Simulation summary

CaHfS3 (Pnma), (100) surface, 13.9 Å film by HSEsol => electron affinity χ 4.1 eV
Hf₂SnSSe₅ (#8), free-standing 2D crystal, 2-layer slab by HSE06+D3 => electron affinity χ 5.5 eV
SnSe₂ (#166), free-standing 2D crystal, 3-layer slab by MS-PBEl => electron affinity χ 5.2 eV; vs lab value: SnSe2 (P-3m1): electron affinity = 5.18 eV (n-type)
Cs₂PbCl₂Br₂ (#139), (100) surface plane, t_film = 11.2 Å by hybrid DFT (HSE06) => electron affinity χ 2.0 eV
GaTaO4 (C2/m), (110) surface, 7.2 Å film by DFT (r2SCAN) => electron affinity χ 3.1 eV
BSe (R3m), sheet, 2 layers by r2SCAN+D3(BJ) => electron affinity χ 3.0 eV
Zr2TiGeO8 (Imm2), (100) surface, 9.9 Å film by DFT (LDA) => electron affinity χ 5.7 eV
ordered Ga₀.₂₅Al₀.₇₅P₀.₂₅Sb₀.₇₅ (#160), (112̄0) surface plane, t_film = 4.2 Å by DFT-PBEsol => electron affinity χ 3.8 eV
K₂PbSn₂Se₄ (#12), (010) surface plane, t_film = 6.2 Å by r2SCAN+rVV10 => electron affinity χ 3.2 eV
Ba₂CuP₂O₈ (#12), (001) surface plane, t_film = 19.8 Å by hybrid DFT (HSE06) (remark: not the ground state) => electron affinity χ 3.1 eV
AcGaF₆ (#166), (112̄0) surface plane, t_film = 3.6 Å by DFT (r2SCAN) => electron affinity χ 2.5 eV